First-principles data

Task: estimate the rev-vdW-DF2 result for the reaction Ir(EtCp)(cod)* + O* → Ir(cyclo[C(CHCH3)CHCHCHCH])(cod)* + OH* on Ir(211) (cod: 1,5-cyclooctadiene) (remark: this method missed its lab check; an adsorbate's ring lies on the surface, and has nearly left its metal; a lower path, on which other bonds change too, may exist; the barrier may be far too high, as the path may not begin at the reactant's lowest pose).
Answer: activation barrier from reactants adsorbed at infinite separation 1.80 eV

Q: What does rev-vdW-DF2 give for N₂H₄* + F* → NH₂NH* + HF* on Rh(111) (9.9 F/nm² precoverage) (surface cell area 1.01 nm²) (remark: this method missed its lab check on clean surfaces' barriers)?
A: The activation barrier from reactants adsorbed at infinite separation is 0.62 eV.